Calculated properties

According to r2SCAN+rVV10, Mo2SCl2 in Cmcm has a volume of 21.3 Å³ per atom. At the HSE06 defect energies in mass action level, 4H-SiC with aluminum doping of 10^17.55 cm⁻³ for a growth temperature of 1300 °C and an anion share of 0.8 shows a log10 of the holes per cm³ of 16.75, a log10 of the solubility per cm³ of 18.78 and a supersaturation of -0.747 eV. At the r²SCAN level, La3W2N6 in I4/mmm shows an energy of formation of -1.30 eV per atom. According to r²SCAN, Tb2TiN2S2 in I4/mmm has an energy of formation of -2.08 eV per atom. At the HSE level, MgAlH5 in C2221 shows a computed band gap of 4.39 eV. At the r²SCAN level, lithium scandate (LiScO2) in I41/amd shows a volume of 10.1 Å³ per atom. At the r²SCAN level, Mo5Ge3 in I4/mcm shows an energy of formation of -0.10 eV per atom. According to PBE barriers and bonds in kinetic Monte Carlo, Pd on Rh(100), at 330 K and 0.05 ML/s has a log10 of the islands per cm² of 13.15 and a seed left bare at 1 ML of 21.9 %. At the r²SCAN level, RaPd3 in P-62m shows a volume of 25.8 Å³ per atom. According to r²SCAN, barium metatantalate (BaTa2O6) in P-31m has an energy of formation of -3.27 eV per atom. At the PET-MAD level, the (121) surface of Sc3Cu4Ge4 in Immm shows a transition-state energy for splitting H2 by a learned potential, which relaxed the structures of 0.31 eV, an adsorption energy of whole H2 by a learned potential, which relaxed the structures of -0.23 eV and an energy of H2's fragments side by side by a learned potential, which relaxed the structures of -0.89 eV. At the r2SCAN+U level, Ca2NiMnO6 in R3 shows an energy of formation of -2.12 eV per atom. According to r2SCAN+rVV10, K2SiCl6 in Fm-3m has a density of 2.44 g/cm³, an energy above competing phases of 24 meV/atom and a cohesive energy of 3.44 eV/atom. At the r²SCAN level, the (100) surface of MgMoO3 in C2/m shows a surface energy of 1.24 J/m². According to r²SCAN, the (100) facet of CsCl-type PdBe has a work function of 4.40 eV. At the r2SCAN+U level, ilmenite-type CuVO3 in R-3 shows a density of 5.47 g/cm³ and an energy above competing phases of 7 meV/atom.